Calculations on the surface dissociation step CCHCHC(ad) → 2 CHC(ad) on NiAl(110), Al/Ni termination with harmonic transition-state theory on rev-vdW-DF2 (remark: this method missed its lab check on barriers) yield a log₁₀ of the forward rate constant k_f (s⁻¹) at 200 °C of -1.5, a log₁₀ of the forward rate constant k_f (s⁻¹) at 300 °C of 1.1, a log₁₀ of the forward rate constant k_f (s⁻¹) at 400 °C of 2.8 and a base-10 logarithm of the per-site reverse rate constant in s⁻¹ at 300 °C and unit coverages of 3.6. With harmonic transition-state theory on optB88-vdW//rev-vdW-DF2, we obtain for the reaction CH2* → CH* + H* on Si-terminated PtSi(011) (axes b < a < c) (remark: the same calculation in rev-vdW-DF2 missed its lab check on barriers) a log₁₀ of the forward rate constant k_f (s⁻¹) at 200 °C of -5.0, a log₁₀ of the forward rate constant k_f (s⁻¹) at 300 °C of -1.8 and a log₁₀ of the forward rate constant k_f (s⁻¹) at 400 °C of 0.5. Calculations on CH₂NH* → CH₂* + NH* on Ni(111) with harmonic transition-state theory on r2SCAN+rVV10//rev-vdW-DF2 (remark: the same calculation in rev-vdW-DF2 missed its lab check on barriers) yield a log₁₀ of the forward rate constant k_f (s⁻¹) at 200 °C of 5.0, a log₁₀ of the forward rate constant k_f (s⁻¹) at 300 °C of 6.4, a log₁₀ of the forward rate constant k_f (s⁻¹) at 400 °C of 7.5, a base-10 logarithm of the per-site reverse rate constant in s⁻¹ at 300 °C and unit coverages of 2.3 and a log10 of the fraction of gas-phase collisions with the surface that lead to reaction at 300 °C of 0.0. With harmonic transition-state theory on optB88-vdW//rev-vdW-DF2, we obtain for the reaction Ni(EtCp)2* → Ni(cyclo[C(CHCH3)CHCHCHCH])(EtCp)* + H* on Ni-terminated δ-Ni2Si(100) (axes b < a < c) precovered with 22.9 Ni per nm² (1.57 nm² cell) (remark: the same calculation in rev-vdW-DF2 missed its lab check on clean surfaces' barriers; may be too fast, as any rise to the separated fragments isn't counted) a log₁₀ of the forward rate constant k_f (s⁻¹) at 200 °C of 10.8, a log₁₀ of the forward rate constant k_f (s⁻¹) at 300 °C of 11.2, a log₁₀ of the forward rate constant k_f (s⁻¹) at 400 °C of 11.4 and a log10 of the fraction of gas-phase collisions with the surface that lead to reaction at 300 °C of 0.0. With harmonic transition-state theory on RPBE//rev-vdW-DF2, we obtain for the reaction Ti(CH3CH(CH3)O)* → Ti* + CH3CH(CH3)O* on Al-terminated γ-TiAl(110) a log₁₀ of the forward rate constant k_f (s⁻¹) at 200 °C of 1.1, a log₁₀ of the forward rate constant k_f (s⁻¹) at 300 °C of 3.1, a log₁₀ of the forward rate constant k_f (s⁻¹) at 400 °C of 4.6 and a base-10 logarithm of the per-site reverse rate constant in s⁻¹ at 300 °C and unit coverages of 9.5. With harmonic transition-state theory on RPBE//rev-vdW-DF2, we obtain for the reaction CH3CH(CH3)OH* → CH3C(CH3)OH* + H* on Rh(111) a log₁₀ of the forward rate constant k_f (s⁻¹) at 200 °C of 2.2, a log₁₀ of the forward rate constant k_f (s⁻¹) at 300 °C of 4.1, a log₁₀ of the forward rate constant k_f (s⁻¹) at 400 °C of 5.4, a base-10 logarithm of the per-site reverse rate constant in s⁻¹ at 300 °C and unit coverages of 6.6 and a log10 of the fraction of gas-phase collisions with the surface that lead to reaction at 300 °C of -13.4. Calculations on protonation of adsorbed acac by CH₃CH₂OH* to form Hacac* and CH₃CH₂O* on Mo(110) (Hacac: acetylacetone (enol), acac: acetylacetonate) with harmonic transition-state theory on rev-vdW-DF2 (remark: this method missed its lab check on barriers; a lower minimum lies just before the saddle) yield a log₁₀(k_1/s⁻¹), forward step, per site with θ = 1 for each adsorbed reactant, T = 200 °C of 11.6, a log₁₀(k_1/s⁻¹), forward step, per site with θ = 1 for each adsorbed reactant, T = 300 °C of 11.7 and a log₁₀(k_1/s⁻¹), forward step, per site with θ = 1 for each adsorbed reactant, T = 400 °C of 11.7. With harmonic transition-state theory on RPBE//rev-vdW-DF2, we obtain for surface decomposition of Ru(C₆H₆)* to Ru* + C₆H₆* over Ru(10-11) (remark: an earlier saddle may be higher) a log₁₀ of the forward rate constant k_f (s⁻¹) at 200 °C of 11.1, a log₁₀ of the forward rate constant k_f (s⁻¹) at 300 °C of 11.4, a log₁₀ of the forward rate constant k_f (s⁻¹) at 400 °C of 11.7 and a base-10 logarithm of the per-site reverse rate constant in s⁻¹ at 300 °C and unit coverages of 7.8. With harmonic transition-state theory on optB88-vdW//rev-vdW-DF2, we obtain for the surface reaction SiCl₂N(CH₃)₂(a) → SiClN(CH₃)₂(a) + Cl(a) on the Si termination of hexagonal MoSi₂(10-11) (remark: the same calculation in rev-vdW-DF2 missed its lab check on barriers) a log₁₀ of the forward rate constant k_f (s⁻¹) at 200 °C of 9.3, a log₁₀ of the forward rate constant k_f (s⁻¹) at 300 °C of 10.0, a log₁₀ of the forward rate constant k_f (s⁻¹) at 400 °C of 10.4 and a base-10 logarithm of the per-site reverse rate constant in s⁻¹ at 300 °C and unit coverages of 5.3. With harmonic transition-state theory on rev-vdW-DF2, we obtain for splitting of chemisorbed CH₃O into adsorbed HCHO and a hydrogen adatom on Si-terminated NiSi₂(111) (remark: this method missed its lab check on barriers; the barrier may be too low, as DFT didn't follow the whole path) a log₁₀ of the forward rate constant k_f (s⁻¹) at 200 °C of -5.2, a log₁₀ of the forward rate constant k_f (s⁻¹) at 300 °C of -2.1, a log₁₀ of the forward rate constant k_f (s⁻¹) at 400 °C of 0.1 and a base-10 logarithm of the per-site reverse rate constant in s⁻¹ at 300 °C and unit coverages of 4.3. With harmonic transition-state theory on r2SCAN+rVV10//rev-vdW-DF2, we obtain for the dissociation of adsorbed Al(CH₃)F₂ into adsorbed Al(CH₃)F and F on the Al/Ir-terminated IrAl(110) surface (remark: the same calculation in rev-vdW-DF2 missed its lab check on barriers) a log₁₀ of the forward rate constant k_f (s⁻¹) at 200 °C of 5.0, a log₁₀ of the forward rate constant k_f (s⁻¹) at 300 °C of 6.5, a log₁₀ of the forward rate constant k_f (s⁻¹) at 400 °C of 7.6, a base-10 logarithm of the per-site reverse rate constant in s⁻¹ at 300 °C and unit coverages of 12.3 and a log10 of the fraction of gas-phase collisions with the surface that lead to reaction at 300 °C of 0.0. Calculations on the reaction Al(CH3CH(CH2)CH3)F2* → AlF2* + CH3CH(CH2)CH3* on Al-terminated RuAl(100) with harmonic transition-state theory on r2SCAN+rVV10//rev-vdW-DF2 (remark: the same calculation in rev-vdW-DF2 missed its lab check on barriers) yield a log₁₀ of the forward rate constant k_f (s⁻¹) at 200 °C of -4.7, a log₁₀ of the forward rate constant k_f (s⁻¹) at 300 °C of -1.6, a log₁₀ of the forward rate constant k_f (s⁻¹) at 400 °C of 0.6, a base-10 logarithm of the per-site reverse rate constant in s⁻¹ at 300 °C and unit coverages of 7.8 and a log10 of the fraction of gas-phase collisions with the surface that lead to reaction at 300 °C of 0.0. With harmonic transition-state theory on rev-vdW-DF2, we obtain for the decomposition of adsorbed Si(CH₃)(OC(CF₃)(CHC(CF₃)(O))) to adsorbed SiOC(CF₃)(CHC(CF₃)(O)) and adsorbed CH₃ on Ir(111) (remark: this method missed its lab check on barriers) a log₁₀ of the forward rate constant k_f (s⁻¹) at 200 °C of -0.1, a log₁₀ of the forward rate constant k_f (s⁻¹) at 300 °C of 2.3, a log₁₀ of the forward rate constant k_f (s⁻¹) at 400 °C of 4.0 and a base-10 logarithm of the per-site reverse rate constant in s⁻¹ at 300 °C and unit coverages of 7.9. With harmonic transition-state theory on rev-vdW-DF2, we obtain for the reaction CHNH* → HCN* + H* on Cu(111) (remark: this method missed its lab check on barriers) a log₁₀ of the forward rate constant k_f (s⁻¹) at 200 °C of 1.4, a log₁₀ of the forward rate constant k_f (s⁻¹) at 300 °C of 3.6, a log₁₀ of the forward rate constant k_f (s⁻¹) at 400 °C of 5.2 and a base-10 logarithm of the per-site reverse rate constant in s⁻¹ at 300 °C and unit coverages of 3.9. Calculations on the reaction of adsorbed MoI₄ with adsorbed Si to form adsorbed MoI₃ and adsorbed SiI on the Si-terminated (110) facet of Mo₅Si₃ with harmonic transition-state theory on RPBE//rev-vdW-DF2 yield a log₁₀(k_1/s⁻¹), forward step, per site with θ = 1 for each adsorbed reactant, T = 200 °C of 7.4, a log₁₀(k_1/s⁻¹), forward step, per site with θ = 1 for each adsorbed reactant, T = 300 °C of 8.4, a log₁₀(k_1/s⁻¹), forward step, per site with θ = 1 for each adsorbed reactant, T = 400 °C of 9.1 and a base-10 logarithm of the per-site reverse rate constant in s⁻¹ at 300 °C and unit coverages of -7.9. With harmonic transition-state theory on optB88-vdW//rev-vdW-DF2, we obtain for the dissociation of adsorbed CH₂CC into adsorbed CHCC and H on the Al/Co-terminated CoAl(110) surface (remark: the same calculation in rev-vdW-DF2 missed its lab check on barriers) a log₁₀ of the forward rate constant k_f (s⁻¹) at 200 °C of 3.4, a log₁₀ of the forward rate constant k_f (s⁻¹) at 300 °C of 4.9, a log₁₀ of the forward rate constant k_f (s⁻¹) at 400 °C of 6.0 and a base-10 logarithm of the per-site reverse rate constant in s⁻¹ at 300 °C and unit coverages of 5.2. With harmonic transition-state theory on optB88-vdW//rev-vdW-DF2, we obtain for the step HI(ad) + O(ad) → OH(ad) + I(ad) on the Si termination of IrSi(011) (axis convention b < a < c) (remark: the same calculation in rev-vdW-DF2 missed its lab check on barriers) a log₁₀(k_1/s⁻¹), forward step, per site with θ = 1 for each adsorbed reactant, T = 200 °C of 11.3, a log₁₀(k_1/s⁻¹), forward step, per site with θ = 1 for each adsorbed reactant, T = 300 °C of 11.5, a log₁₀(k_1/s⁻¹), forward step, per site with θ = 1 for each adsorbed reactant, T = 400 °C of 11.7 and a base-10 logarithm of the per-site reverse rate constant in s⁻¹ at 300 °C and unit coverages of -8.4. Calculations on the reaction Cu(dmap)2* → Cu(CH3N(CH3)CH2CH(CH2)O)(dmap)* + H* on Al-terminated θ-CuAl2(001) precovered with 1.6 dmap per nm² (1.83 nm² cell, dmap: 1-dimethylamino-2-propoxide) with harmonic transition-state theory on r2SCAN+rVV10//rev-vdW-DF2 (remark: the same calculation in rev-vdW-DF2 missed its lab check on clean surfaces' barriers; the layer rearranges into a higher form than its reference, and a lower one may exist; the surface itself rearranges; a lower path, on which other bonds change too, may exist; may be too fast, as any rise to the separated fragments isn't counted) yield a log₁₀ of the forward rate constant k_f (s⁻¹) at 200 °C of -8.4, a log₁₀ of the forward rate constant k_f (s⁻¹) at 300 °C of -4.7 and a log₁₀ of the forward rate constant k_f (s⁻¹) at 400 °C of -2.1. Calculations on H loss from CH₃CH₂CH₂CH₂* to give CH₃CH₂CH₂CH* and H* on Si-terminated C49-TiSi₂(021) (a axis shortest, b axis longest) with harmonic transition-state theory on rev-vdW-DF2 (remark: this method missed its lab check on barriers) yield a log₁₀ of the forward rate constant k_f (s⁻¹) at 200 °C of 4.7, a log₁₀ of the forward rate constant k_f (s⁻¹) at 300 °C of 6.2, a log₁₀ of the forward rate constant k_f (s⁻¹) at 400 °C of 7.3 and a base-10 logarithm of the per-site reverse rate constant in s⁻¹ at 300 °C and unit coverages of 9.1. Calculations on the reaction chain-C6* → CCCCC* + C* on Si-terminated tetragonal WSi2(112) (chain-C6: a chain of bare carbon atoms) with harmonic transition-state theory on RPBE//rev-vdW-DF2 (remark: the surface itself rearranges; only an estimate, as no saddle converged) yield a log₁₀ of the forward rate constant k_f (s⁻¹) at 200 °C of -5.8, a log₁₀ of the forward rate constant k_f (s⁻¹) at 300 °C of -2.4, a log₁₀ of the forward rate constant k_f (s⁻¹) at 400 °C of 0.0 and a base-10 logarithm of the per-site reverse rate constant in s⁻¹ at 300 °C and unit coverages of 2.9. With harmonic transition-state theory on optB88-vdW//rev-vdW-DF2, we obtain for the reaction Ti(NH3)Cl2* → Ti(HCl)(NH2)Cl* on N/Ti-terminated TiN(100) (remark: the same calculation in rev-vdW-DF2 missed its lab check on barriers) a log₁₀ of the forward rate constant k_f (s⁻¹) at 200 °C of -2.9, a log₁₀ of the forward rate constant k_f (s⁻¹) at 300 °C of 0.0, a log₁₀ of the forward rate constant k_f (s⁻¹) at 400 °C of 2.0 and a log10(k_−1/s⁻¹), reverse step, T = 300 °C of 12.0. Calculations on the dissociation of adsorbed SiHF₃ into adsorbed SiF₃ and H on the Co/Si-terminated CoSi(100) surface with harmonic transition-state theory on r2SCAN+rVV10//rev-vdW-DF2 (remark: the same calculation in rev-vdW-DF2 missed its lab check on barriers; the slab's lower magnetic state isn't used) yield a log₁₀ of the forward rate constant k_f (s⁻¹) at 200 °C of 11.2, a log₁₀ of the forward rate constant k_f (s⁻¹) at 300 °C of 11.6, a log₁₀ of the forward rate constant k_f (s⁻¹) at 400 °C of 11.9, a base-10 logarithm of the per-site reverse rate constant in s⁻¹ at 300 °C and unit coverages of 11.9 and a log10 of the fraction of gas-phase collisions with the surface that lead to reaction at 300 °C of 0.0. With harmonic transition-state theory on RPBE//rev-vdW-DF2, we obtain for the reaction cyclo[CH2CH2CH2CHCH]* → cyclo[CH2CH2CHCHCH]* + H* on Al/Sc-terminated Al3Sc(111) (remark: the reactant is unbound in this method, so this means little) a log₁₀ of the forward rate constant k_f (s⁻¹) at 200 °C of 7.2, a log₁₀ of the forward rate constant k_f (s⁻¹) at 300 °C of 8.3 and a log₁₀ of the forward rate constant k_f (s⁻¹) at 400 °C of 9.1. With harmonic transition-state theory on optB88-vdW//rev-vdW-DF2, we obtain for the reaction CH3C(CH3)NH* → CH3C(CH3)N* + H* on W(110) (remark: the same calculation in rev-vdW-DF2 missed its lab check on barriers) a log₁₀ of the forward rate constant k_f (s⁻¹) at 200 °C of 7.6, a log₁₀ of the forward rate constant k_f (s⁻¹) at 300 °C of 8.6, a log₁₀ of the forward rate constant k_f (s⁻¹) at 400 °C of 9.4, a base-10 logarithm of the per-site reverse rate constant in s⁻¹ at 300 °C and unit coverages of -1.4 and a log10 of the fraction of gas-phase collisions with the surface that lead to reaction at 300 °C of 0.0. With harmonic transition-state theory on r2SCAN+rVV10//rev-vdW-DF2, we obtain for the reaction Ta((CH3)3CN)(N(CH3)2)2(NH2)* + H* → Ta((CH3)3CN)(N(CH3)2)(NH2)* + HN(CH3)2* on N-terminated ε-TaN(10-11) (remark: the same calculation in rev-vdW-DF2 missed its lab check on barriers; a lower minimum lies just before the saddle) a log₁₀(k_1/s⁻¹), forward step, per site with θ = 1 for each adsorbed reactant, T = 200 °C of -3.2, a log₁₀(k_1/s⁻¹), forward step, per site with θ = 1 for each adsorbed reactant, T = 300 °C of 0.0 and a log₁₀(k_1/s⁻¹), forward step, per site with θ = 1 for each adsorbed reactant, T = 400 °C of 2.3. With harmonic transition-state theory on r2SCAN+rVV10//rev-vdW-DF2, we obtain for the transfer of one chlorine atom from adsorbed MoO₂(NH₃)Cl₂ to the Mo/N-terminated β-Mo₂N(001) surface to leave adsorbed MoO₂(NH₃)Cl (remark: the same calculation in rev-vdW-DF2 missed its lab check on barriers) a log₁₀ of the forward rate constant k_f (s⁻¹) at 200 °C of 9.3, a log₁₀ of the forward rate constant k_f (s⁻¹) at 300 °C of 9.9, a log₁₀ of the forward rate constant k_f (s⁻¹) at 400 °C of 10.4 and a base-10 logarithm of the per-site reverse rate constant in s⁻¹ at 300 °C and unit coverages of 12.0. Calculations on the reaction Ti(N(CH3)2)4* + H* → Ti(N(CH3)2)3* + HN(CH3)2* on Al-terminated Al3Ti(110) with harmonic transition-state theory on optB88-vdW//rev-vdW-DF2 (remark: the same calculation in rev-vdW-DF2 missed its lab check on barriers; only an estimate, as no saddle converged) yield a log₁₀(k_1/s⁻¹), forward step, per site with θ = 1 for each adsorbed reactant, T = 200 °C of 3.8, a log₁₀(k_1/s⁻¹), forward step, per site with θ = 1 for each adsorbed reactant, T = 300 °C of 5.6, a log₁₀(k_1/s⁻¹), forward step, per site with θ = 1 for each adsorbed reactant, T = 400 °C of 6.8 and a base-10 logarithm of the per-site reverse rate constant in s⁻¹ at 300 °C and unit coverages of -4.1. Calculations on the elementary step RhH(PF₃)₄* → RhH(PF₃)₃* + PF₃* on RhAl(110) with mixed Al/Rh termination with harmonic transition-state theory on optB88-vdW//rev-vdW-DF2 (remark: the same calculation in rev-vdW-DF2 missed its lab check on barriers) yield a log₁₀ of the forward rate constant k_f (s⁻¹) at 200 °C of 7.1, a log₁₀ of the forward rate constant k_f (s⁻¹) at 300 °C of 8.2, a log₁₀ of the forward rate constant k_f (s⁻¹) at 400 °C of 8.9, a base-10 logarithm of the per-site reverse rate constant in s⁻¹ at 300 °C and unit coverages of -17.1 and a log10 of the fraction of gas-phase collisions with the surface that lead to reaction at 300 °C of -3.1. With harmonic transition-state theory on rev-vdW-DF2, we obtain for splitting of chemisorbed COOH into adsorbed CO₂ and a hydrogen adatom on Si-terminated NbSi₂(10-12) (remark: this method missed its lab check on barriers) a log₁₀ of the forward rate constant k_f (s⁻¹) at 200 °C of 6.6, a log₁₀ of the forward rate constant k_f (s⁻¹) at 300 °C of 7.7 and a log₁₀ of the forward rate constant k_f (s⁻¹) at 400 °C of 8.5.